Computed values

| Compound | Symmetry | System | Theory | Remark | Specific surface energy [J/m^2] |
|---|---|---|---|---|---|
| Ca3Ir4Ge4 | I-43m | (321) surface | DFT-r2SCAN | - | 1.38 |
| Ni2 Ru1(015) slab | Immm, No. 71 | - | DFT-r2SCAN | - | 2.38 |
| Al2 C3 Zr5(01-12) slab | R-3m, No. 166 | - | DFT-r2SCAN | - | 1.80 |
| pyrochlore Tl2Pt2O7(111) slab | - | - | DFT-r2SCAN | may be polar | 1.56 |
| Co4 Fe5(107) slab | I4/mmm, No. 139 | - | DFT-r2SCAN | - | 2.77 |
| sphalerite-type cadmium telluride(211) slab | - | - | DFT-r2SCAN | - | 0.39 |
| Hg1 K2 Se4 Sn1(110) slab | I-42m, No. 121 | - | DFT-r2SCAN | - | 0.23 |
| Ba2 Ge1 S2 Te2(10-2) slab | P21/m, No. 11 | - | r2SCAN+rVV10 | - | 0.46 |
| BaIn4Se7 | Pmn21 | (100) surface | r2SCAN+rVV10 | - | 0.53 |
| Nb5Si3 (pentaniobium trisilicide) | I4/mcm, No. 140 | (411) slab | DFT-r2SCAN | - | 2.44 |
| Al1 S6 Y3(310) slab | Pnnm, No. 58 | - | DFT-r2SCAN | may be polar | 0.88 |
| Ba1 S4 Y2(302) slab | Pnma, No. 62 | - | DFT-r2SCAN | - | 0.81 |
| Cd1 Ho2 Te4(111) slab | Fd-3m, No. 227 | - | DFT-r2SCAN | - | 0.50 |
| Ge2 Ir2 Th1(112) slab | P4/nmm, No. 129 | - | DFT-r2SCAN | - | 1.40 |
| SrPdPtAs2 | P21/c | (010) surface | r2SCAN+rVV10 | - | 0.92 |
| As2 Ni1 O4(100) slab | P42/mbc, No. 135 | - | r2SCAN+U | - | 0.47 |
| Li2Pd3B | P4332 | (221) surface | DFT-r2SCAN | - | 1.34 |
| N1 Si3 Ta5(10-12) slab | P63/mcm, No. 193 | - | DFT-r2SCAN | - | 2.34 |
| As2 C1 Sc6(001) slab | P21/c, No. 14 | - | DFT-r2SCAN | - | 1.30 |
| dolomite-type MgSn(BO3)2(2-1-16) slab | - | - | DFT-r2SCAN | - | 1.27 |
| Bi2 Ge2 S5(301) slab | Pnma, No. 62 | - | r2SCAN+rVV10 | - | 0.33 |
| Ag8 Au3(31-2) slab | C2/m, No. 12 | - | DFT-r2SCAN | - | 0.92 |
| Sc2Ti3Si4 | P21/c | (110) surface | DFT-r2SCAN | - | 1.97 |
| stannite Cu2BeSnS4(112) slab | - | - | DFT-r2SCAN | may be polar | 0.51 |
| Ba2GeTe4 | P21/m | (011) surface | DFT-r2SCAN | - | 0.22 |
| Er2 Ni2 Sn1(201) slab | P4/mbm, No. 127 | non-spin-polarized | DFT-r2SCAN | - | 1.22 |
| Nb4 O15 Sr5(10-16) slab | P-3c1, No. 165 | - | DFT-r2SCAN | - | 1.04 |
| As4 Cd1 Ge1 In2(103) slab | I-42m, No. 121 | - | r2SCAN+rVV10 | - | 0.76 |
| Cu2 Se3(111) slab | Fdd2, No. 43 | - | DFT-r2SCAN | - | 0.09 |
| Ag6Au7 | R-3m | (10-17) surface | DFT-r2SCAN | - | 0.81 |
| Mg1 Ni2 Tb2(210) slab | P4/mbm, No. 127 | non-spin-polarized | r2SCAN+rVV10 | - | 1.44 |
| Ni3RhSi4 | P21/m | (011) surface, no spin | DFT-r2SCAN | - | 1.86 |